Simulation summary

Within LAK on r2SCAN geometries, a Ga atom (bonded to 5 O; to 4 O without the defect; 2.37 Å from the defect) at interstitial H (charge -1; as a hydroxyl; nearest metals Ga at 2.4 Å, In at 2.6 Å, Ga at 2.7 Å, Ga at 2.9 Å and Zn at 3.1 Å) in non-crystalline InGaZnO4 formed by cooling at 3 kelvin per picosecond (remark: such values missed their lab check; a learned potential made the glass; metals trap two of the electrons, and in HSE06 such forms are almost never as stable as charge +1) is found to have a quadrupole coupling C_Q of ⁷¹Ga of -18.8 MHz.